Computed values

gaseous MoCp2(OH)2 (name: bis(cyclopentadienyl)dihydroxomolybdenum) was studied in B2GP-PLYP-D3(BJ)//ωB97X-D3(BJ) (remark: not checked against measurements), where its vertical IP equals 6.41 eV and its adiabatic ionization energy (AIE) equals 6.08 eV.
Within r2SCAN-D4//ωB97X-D3(BJ), gaseous Cu(acac)(CNMe) (name: (acetylacetonato)(methyl isocyanide)copper) (remark: not checked against measurements; the double hybrid and the other functionals disagree) is found to have a vertical IP of 6.99 eV and an adiabatic ionization energy (AIE) of 6.75 eV.
Within ωB97M-V//ωB97X-D3(BJ), gaseous YMe2(OH) (name: hydroxodimethylyttrium) (remark: not checked against measurements) is found to have a vertical IP of 8.45 eV, an adiabatic ionization energy (AIE) of 7.77 eV, a vertical electron affinity (VEA) of 0.31 eV, an adiabatic electron affinity of 0.52 eV and an E(neutral) − E(anion) at the anion's equilibrium geometry of 0.62 eV.
Within r2SCAN-D4//ωB97X-D3(BJ), gaseous SI (name: sulfur monoiodide) (remark: not checked against measurements) is found to have a vertical IP of 8.90 eV, a vertical electron affinity (VEA) of 2.29 eV, an adiabatic electron affinity of 2.40 eV and an E(neutral) − E(anion) at the anion's equilibrium geometry of 2.42 eV.
gaseous Ru(C6H6)(C4H6) (name: (benzene)(butadiene)ruthenium) was studied in r2SCAN-D4//ωB97X-D3(BJ) (remark: not checked against measurements), where its vertical IP equals 6.86 eV and its adiabatic ionization energy (AIE) equals 6.34 eV.
Within CCSD(T)//ωB97X-D3(BJ), gaseous CoCp(CO) (name: carbonyl(cyclopentadienyl)cobalt) is found to have a vertical IP of 7.59 eV.
gaseous Re(OH) (name: hydroxorhenium) was studied in r2SCAN-D4//ωB97X-D3(BJ) (remark: not checked against measurements), where its vertical IP equals 7.54 eV, its adiabatic ionization energy (AIE) equals 7.50 eV, its vertical electron affinity (VEA) equals 0.59 eV, its adiabatic electron affinity equals 0.74 eV and its E(neutral) − E(anion) at the anion's equilibrium geometry equals 1.11 eV.
gaseous MoH2F4 (name: tetrafluorodihydridomolybdenum) was studied in ωB97M-V//ωB97X-D3(BJ) (remark: not checked against measurements), where its vertical IP equals 12.05 eV, its first adiabatic ionization energy (cation relaxes to a rearranged structure) equals 8.16 eV, its vertical electron affinity (VEA) equals 2.82 eV, its adiabatic electron affinity equals 3.43 eV and its E(neutral) − E(anion) at the anion's equilibrium geometry equals 3.94 eV.
gaseous Mg(OH) (name: hydroxomagnesium) was studied in B2GP-PLYP-D3(BJ)//ωB97X-D3(BJ) (remark: not checked against measurements), where its vertical IP equals 7.53 eV, its adiabatic ionization energy (AIE) equals 7.46 eV, its vertical electron affinity (VEA) equals 0.97 eV, its adiabatic electron affinity equals 1.05 eV and its E(neutral) − E(anion) at the anion's equilibrium geometry equals 1.10 eV.
Within PBE0-D3(BJ)//ωB97X-D3(BJ), gaseous FeO(OH) (name: hydroxooxoiron) (remark: not checked against measurements; a ground state's spin is unsure) is found to have a vertical IP of 10.17 eV, a vertical electron affinity (VEA) of 1.87 eV and an adiabatic electron affinity of 1.98 eV.
Within PBE0-D3(BJ)//ωB97X-D3(BJ), gaseous NHSiMe3 (name: trimethylsilylaminyl radical) (remark: not checked against measurements) is found to have a vertical IP of 9.41 eV, a first adiabatic ionization energy (cation relaxes to a rearranged structure) of 5.63 eV, a vertical electron affinity (VEA) of 1.19 eV and an E(neutral) − E(anion) at the anion's equilibrium geometry of 2.00 eV.
Within r2SCAN-D4//ωB97X-D3(BJ), gaseous Pb(OH)4 (name: tetrahydroxolead) (remark: not checked against measurements) is found to have a vertical IP of 10.43 eV, an adiabatic ionization energy (AIE) of 10.15 eV, a vertical electron affinity (VEA) of 1.38 eV, an adiabatic electron affinity of 2.40 eV and an E(neutral) − E(anion) at the anion's equilibrium geometry of 3.23 eV.
gaseous MnH(CO)5 (name: pentacarbonylhydridomanganese) was studied in ωB97M-V//ωB97X-D3(BJ) (remark: not checked against measurements; the double hybrid and the other functionals disagree), where its vertical IP equals 8.67 eV.
gaseous GaH2(OtBu) (name: (tert-butoxo)dihydridogallium) was studied in CCSD(T)//ωB97X-D3(BJ) (remark: not checked against measurements), where its vertical IP equals 9.94 eV, its adiabatic ionization energy (AIE) equals 9.15 eV, its adiabatic electron affinity equals 0.23 eV and its E(neutral) − E(anion) at the anion's equilibrium geometry equals 1.12 eV.
gaseous GeCl3(OiPr) (name: trichloro(isopropoxy)germane) was studied in r2SCAN-D4//ωB97X-D3(BJ) (remark: not checked against measurements), where its vertical IP equals 10.14 eV, its vertical electron affinity (VEA) equals 0.29 eV, its adiabatic electron affinity equals 1.77 eV and its E(neutral) − E(anion) at the anion's equilibrium geometry equals 3.31 eV.
Within r2SCAN-D4//ωB97X-D3(BJ), gaseous AlH2(tBu) (name: (tert-butyl)dihydridoaluminium) (remark: this method's mean absolute error is over its lab check's limit) is found to have a vertical IP of 8.67 eV.
Within B2GP-PLYP-D3(BJ)//ωB97X-D3(BJ), gaseous W(NtBu)(NMe2)2 (name: (tert-butylimido)bis(dimethylamido)tungsten) (remark: not checked against measurements) is found to have a vertical IP of 5.62 eV, an adiabatic ionization energy (AIE) of 5.60 eV, an adiabatic electron affinity of 0.10 eV and an E(neutral) − E(anion) at the anion's equilibrium geometry of 0.82 eV.
gaseous B(NHMe)3 (name: tris(methylamino)borane) was studied in r2SCAN-D4//ωB97X-D3(BJ) (remark: this method's mean absolute error is over its lab check's limit), where its vertical IP equals 7.68 eV.
gaseous NSi2H6 (name: disilylaminyl radical) was studied in r2SCAN-D4//ωB97X-D3(BJ) (remark: not checked against measurements), where its vertical IP equals 9.48 eV, its first adiabatic ionization energy (cation relaxes to a rearranged structure) equals 6.02 eV, its vertical electron affinity (VEA) equals 2.31 eV and its E(neutral) − E(anion) at the anion's equilibrium geometry equals 3.23 eV.
Within r2SCAN-D4//ωB97X-D3(BJ), gaseous Al(O2CH)3 (name: tris(formato)aluminium) (remark: not checked against measurements; an electronic state is unsure) is found to have a vertical IP of 10.89 eV.
gaseous CuCp(PF3) (name: (cyclopentadienyl)(trifluorophosphine)copper) was studied in B2GP-PLYP-D3(BJ)//ωB97X-D3(BJ) (remark: not checked against measurements), where its vertical IP equals 8.26 eV, its adiabatic ionization energy (AIE) equals 8.02 eV, its adiabatic electron affinity equals 0.08 eV and its E(neutral) − E(anion) at the anion's equilibrium geometry equals 2.93 eV.
gaseous InEtCl2 (name: dichloro(ethyl)indium) was studied in CCSD(T)//ωB97X-D3(BJ) (remark: not checked against measurements), where its vertical IP equals 10.35 eV, its adiabatic ionization energy (AIE) equals 9.42 eV, its vertical electron affinity (VEA) equals 0.27 eV, its adiabatic electron affinity equals 1.62 eV and its E(neutral) − E(anion) at the anion's equilibrium geometry equals 2.59 eV.
Within ωB97M-V//ωB97X-D3(BJ), gaseous RuCpH(CO)2 (name: dicarbonyl(cyclopentadienyl)hydridoruthenium) (remark: not checked against measurements) is found to have a vertical IP of 8.37 eV and an adiabatic ionization energy (AIE) of 7.73 eV.
Within r2SCAN-D4//ωB97X-D3(BJ), gaseous SnCl2(CO) (name: carbonyldichlorotin) (remark: not checked against measurements) is found to have a vertical IP of 9.65 eV, an adiabatic ionization energy (AIE) of 9.28 eV, a vertical electron affinity (VEA) of 0.83 eV, an EA_ad (anion is a loosely bound fragment complex) of 1.57 eV and an E(neutral) − E(anion) at the optimised anion geometry (weakly bound fragments) of 1.84 eV.
gaseous Cu(OMe)2 (name: dimethoxocopper) was studied in CCSD(T)//ωB97X-D3(BJ) (remark: not checked against measurements), where its vertical IP equals 9.02 eV, its vertical electron affinity (VEA) equals 2.44 eV, its adiabatic electron affinity equals 2.68 eV and its E(neutral) − E(anion) at the anion's equilibrium geometry equals 3.22 eV.
Within ωB97M-V//ωB97X-D3(BJ), gaseous ScH(OMe)2 (name: hydridodimethoxoscandium) (remark: not checked against measurements) is found to have a vertical IP of 9.48 eV, an adiabatic ionization energy (AIE) of 8.71 eV, a vertical electron affinity (VEA) of 0.07 eV, an adiabatic electron affinity of 0.30 eV and an E(neutral) − E(anion) at the anion's equilibrium geometry of 0.49 eV.
gaseous CH2FI (name: fluoroiodomethane) was studied in CCSD(T)//ωB97X-D3(BJ), where its vertical IP equals 9.81 eV and its adiabatic ionization energy (AIE) equals 9.70 eV.
Within CCSD(T)//ωB97X-D3(BJ), gaseous PbMe4 (name: tetramethyllead) (remark: not checked against measurements) is found to have a vertical IP of 9.10 eV and an adiabatic ionization energy (AIE) of 8.20 eV.
Within PBE0-D3(BJ)//ωB97X-D3(BJ), gaseous PH2(NHMe) (name: (methylamino)phosphine) (remark: not checked against measurements) is found to have a vertical IP of 9.21 eV and an adiabatic ionization energy (AIE) of 8.05 eV.
gaseous ZrF4(SMe2) (name: (dimethyl sulfide)tetrafluorozirconium) was studied in r2SCAN-D4//ωB97X-D3(BJ) (remark: not checked against measurements), where its vertical IP equals 9.86 eV, its adiabatic ionization energy (cation is a weakly bound complex of fragments) equals 8.80 eV, its EA_ad (anion is a loosely bound fragment complex) equals 0.81 eV and its E(neutral) − E(anion) at the optimised anion geometry (weakly bound fragments) equals 3.99 eV.
Within B2GP-PLYP-D3(BJ)//ωB97X-D3(BJ), gaseous POCl2 (name: dichlorooxophosphorus) (remark: not checked against measurements) is found to have a vertical IP of 10.03 eV, an adiabatic ionization energy (AIE) of 8.86 eV, a vertical electron affinity (VEA) of 2.58 eV, an adiabatic electron affinity of 3.62 eV and an E(neutral) − E(anion) at the anion's equilibrium geometry of 4.38 eV.
Within PBE0-D3(BJ)//ωB97X-D3(BJ), gaseous GaHEt2 (name: diethylhydridogallium) is found to have a vertical IP of 8.87 eV.